Calculated properties

## HfO2 (amorphous, 6.7 surface F per nm²), surface Hf atom (bonded to 6 O and F; 3.5 Å below the surface's top heavy atom; one of 2 alike)
PBEsol ΔSCF on r2SCAN+rVV10 geometries results
remark: its lab check passed, but had no case like this; one small patch, and a learned potential made the glass; the surface is metastable, as it has a lower form; less sure for a transition metal in a compound
Hf 4f7/2 chemical shift referenced to the substrate's own Hf 4f7/2 line: 0.43 eV

## α-cristobalite SiO2(101) slab with single (Q3) silanols at a coverage of 4.9 nm⁻², Hf atom (in Br2H2HfN; bonded to N and 2 Br, and to 2 O of the surface) of the adsorbed product of the step O-HfBr3* + NH3 → O-HfBr2(NH2)* + HBr (earlier: HfBr4 binds at O-H and loses Br as HBr), coverage 0.61 per nm²
HSE06 ΔSCF on r2SCAN+rVV10 geometries results
remark: not checked against measurements; the product may have lower forms; less sure for a transition metal in a compound
Hf 4f7/2 BE shift from Hf with 4 bonded Br neighbors in HfBr4 vapor: -0.98 eV

## Si(100)-(2×1):H,NH2 with one of each on every dimer and all NH2 along the same edge of the row, Hf atom (in C9H24HfN3; bonded to 3 N, and to 2 N of the surface) of the adsorbed product of the step N-H* + Hf(NEtMe)4 → N-Hf(NEtMe)3* + HNEtMe, coverage 0.85 per nm²
PBEsol ΔSCF on r2SCAN+rVV10 geometries results
remark: not checked against measurements; the product may have lower forms; less sure, as electrons probably drifted into a level that the hole pulls down; less sure for a transition metal in a compound
Hf 4f7/2 BE shift (ref. Hf bound to 4 N in gaseous TEMAH): -0.88 eV